According to r2SCAN with spin–orbit coupling, NaLa2SbO6 [R-3, No. 148] has a spin-splitting energy ΔE (VB) of 0.00 meV, a coefficient α of the SOC-induced valence-band spin splitting of 0.00 eV Å, a spin-orbit-induced spin splitting in the conduction band of 0.00 meV and a conduction-band spin-splitting coefficient α of 0.00 eV Å.

At the r2SCAN with spin–orbit coupling level, ordered Na2AgSb0.5P0.5 [Amm2, No. 38] shows a spin-splitting energy ΔE (VB) of 0.00 meV, a spin-orbit-induced spin splitting in the conduction band of 15 meV and a conduction-band spin-splitting coefficient α of 0.27 eV Å.

According to r2SCAN with spin–orbit coupling, C14H19NO5S [P21] has a spin-splitting energy ΔE (VB) of 0.00 meV and a spin-orbit-induced spin splitting in the conduction band of 0.00 meV.

At the r2SCAN with spin–orbit coupling level, CaCdSiO4 [Pnma, No. 62] shows a spin-splitting energy ΔE (VB) of 0.00 meV, a coefficient α of the SOC-induced valence-band spin splitting of 0.00 eV Å, a spin-orbit-induced spin splitting in the conduction band of 0.00 meV and a conduction-band spin-splitting coefficient α of 0.00 eV Å.